Compound	Space group	System	Method	Remark	Result
CuTa2O6	Immm	Ag substituting for Cu (site 2 of 2), 1 in 4	HSE06	doubtful: it includes the strain energy of another functional's geometry	substitution energy 1.89 eV
MAX-phase Mo₂GaC	-	-	HSE06	-	electronic density of states near the Fermi level (within about 0.4 eV) 0.435 states/eV per atom
BaAg₂HfSe₄	I222	-	PBEsol	-	volume 26.9 Å³ per atom
Ta₅Mo	P3̄m1	(101̄0)-oriented surface, 8.0 Å thick film	PBEsol	-	electronic density of states near the Fermi level (within about 0.2 eV) 1.269 states/eV per atom